First-principles data

bare W(110), N atom (in C6H14N; bonded to 2 C, and to 2 W of the surface) of the adsorbed product of the step SiH3(NiPr2) → SiH3* + NiPr2*, coverage 0.88 per nm²
functional: r²SCAN ΔSCF on r²SCAN+rVV10 geometries
remark: not checked against measurements; the product may have lower forms
ΔBE(N 1s) vs. N bonded to 2 C and Si in SiH3(NiPr2)(g) (adsorbate-free surface work function added): -0.40 eV
initial-state part of the N 1s shift (relative to N bonded to 2 C and Si in gaseous SiH3(NiPr2), after adding the adsorbate-free surface's work function): 2.41 eV
final-state (screening) part of the N 1s shift (relative to N bonded to 2 C and Si in gaseous SiH3(NiPr2), after adding the adsorbate-free surface's work function): -2.81 eV

S vacancy with added Cl near the interface of amorphous Al2O3 on monolayer MoS2, distance to interface 1 = 1.5 Å, in 1L-MoS2
functional: r²SCAN+rVV10
remark: one site in one model; the same calculation in HSE06 missed its lab check
CTL (+1/0) referenced to the VBM of single-layer MoS2: 1.35 eV

gallium nitride, substitutional Mn impurity at the Ga site paired with a substitutional S impurity at the N site (Mn_Ga–S_N), spin magnetic moments of 4 and 5 μB in charge states +1 and 0, respectively, metastable in charge state +1
functional: DD-r²SCAN
charge-state transition level (+/0) referenced to the VBM: 1.32 eV
charge-state transition level (+/0) under the CBM: 2.38 eV

α-alumina, substitutional Ca impurity at the Al site paired with a substitutional F impurity at the O site (Ca_Al–F_O), charge +2, spin 1, about C1 symmetry, nucleus: O with 4 Al at 1.88 to 2.13 Å and 1 O at 2.14 Å, 7.11 Å from the atom with the most spin
functional: r²SCAN on HSE06 geometries
remark: in a test radical the isotropic part was over 25% off the all-electron value
Fermi contact hyperfine coupling a_iso of ¹⁷O: -37.5 MHz
¹⁷O dipolar hyperfine coupling T (A∥ = a_iso + 2T): -35.8 MHz

free-standing rutile (P42/mnm) GeO2(110) slab with 6 cation layers, (2×1) slab cell, clean, 2 Sc-for-Ge substitution and 1 V_O per 36 Å² surface unit cell, dopants in the surface cation plane
functional: one-shot HSE06 on r²SCAN+rVV10 orbitals and geometries
remark: not checked against measurements; the k-mesh can miss a band edge
vacuum level on the side nearer the dopants minus the valence band edge energy: 8.11 eV
IP (far surface): 9.07 eV
electron affinity χ on the dopant side: 4.74 eV
electron affinity of the far surface: 5.70 eV
calculated energy gap (counting any surface states): 3.37 eV

Ga-Zn-O in the amorphous phase (Ga:Zn at. ratio 1:2), O atom (neighbours Zn at 1.93 Å (which has 4 O), Zn at 1.94 Å (4 O), Zn at 1.96 Å (4 O), Zn at 2.05 Å (5 O); 2.56 Å from the defect) at an O vacancy (charge 0; the missing O was bonded to 1 Ga and 3 Zn; nearest metals Ga at 1.4 Å, Zn at 1.6 Å, Zn at 2.2 Å, Zn at 2.3 Å and Zn at 3.2 Å)
functional: HSE06 ΔSCF on r²SCAN geometries
remark: not checked against measurements; a learned potential made the glass
O 1s BE shift vs. mean O BE of the defect-free film: -0.37 eV

hydroxylated (-111)-oriented monoclinic HfO2 surface with 2.3 × 10¹⁴ terminal and 2.3 × 10¹⁴ bridging OH per cm², band of the symmetric Ga-C stretch of CH2 bonded to C and Ga (2 modes per cell) at the reacting site after the step O-H* + GaEt3 → O-GaEt2* + C2H6, computational cell 1.3 nm² in area
functional: r²SCAN+rVV10
remark: not checked against measurements; the product may have lower forms; less sure, as it couples to atoms that were held
infrared intensity per cell for polarization perpendicular to the surface: 11 km/mol

beta-gallium oxide [C2/m, no. 12], substitutional Zn impurity at the Ga site paired with a substitutional Zr impurity at the Ga site (Zn_Ga–Zr_Ga), charge +1, spin 1/2, on the Ga site with 4 O at a mean 1.84 Å and the Ga site with 6 O at a mean 2.00 Å, about C1 symmetry, nucleus: Ga with 6 O at 1.92 to 2.06 Å, 2.02 Å from the atom with the most spin
functional: DD-PBE0 on HSE06 geometries
remark: the sign means little, as η is near 1
e²qQ/h for ⁶⁹Ga: -10.5 MHz

(OH + H)/Si(100)-(2×1) (one pair per dimer, all OH on one side of the row), Hf atom (in C16H41HfN4; bonded to 4 N, and to O of the surface) of reacted Hf(NEt2)4 (turned into C16H41HfN4 (with H from the slab, on O)), surface coverage 0.42 nm⁻²
functional: PBEsol ΔSCF on r²SCAN+rVV10 geometries
remark: not checked against measurements; the surface is metastable, as it has a lower form; other products may be lower; less sure for a transition metal in a compound
core-level Hf 4f7/2 binding-energy shift (relative to Hf bonded to 4 N in gaseous Hf(NEt2)4): 0.06 eV

bare 4H-SiC(11-20), surface Si atom (bonded to 3 C, and to C and Zn of the adsorbate; level with the adsorbate-free surface's top heavy atom) beside reacted ZnEt2 (split into C2H5Zn (on C and Si) and C2H5 (on Si)), coverage 0.93 per nm²
functional: r²SCAN on r²SCAN+rVV10 geometries
remark: other products may be lower
Si Bader charge (ground state): 2.75 e
Si Bader charge (core-hole state, incl. hole charge): 1.69 e

bare siloxane-terminated α-quartz SiO2(0001), reaction Ta(NMe2)5 → Ta(NMe2)4* + NMe2* (dissociative adsorption), simulation box cross-sectional area: 1.44 nm2
functional: r²SCAN+rVV10
change in outward dipole moment per cell from the initial surface to the transition state: 0.87 e Å

amorphous In-Ga-Zn-O (In:Ga:Zn = 1:4:1), O atom (bonded to 1 In and 2 Ga; 2.72 Å from the defect) at an O vacancy holding one H (charge -1; as H on metal; the missing O was bonded to 1 In, 1 Ga and 1 Zn; nearest metals Zn at 2.2 Å, Ga at 2.2 Å, In at 2.5 Å, Ga at 2.8 Å and Zn at 3.1 Å)
functional: DFT-r2SCAN
remark: not checked against measurements; a learned potential made the glass; it may ionize in a larger cell; metals trap two of the electrons, and in HSE06 such forms are almost never as stable as charge +1; without the cell's charged background, about 0.2 eV higher per unit of positive charge; with the core hole its sign may differ
O 1s binding energy shift without final-state effects, relative to the O average in the defect-free film: 0.03 eV
O 1s binding energy shift without final-state effects, relative to the same atom in the absence of the defect: -0.11 eV